Simulation summary

a-HfSiO4/Au3Ir interface; r2SCAN (remark: a learned potential made the glass; this method failed a lab check: effective work function on HfO₂); effective work function 5.14 eV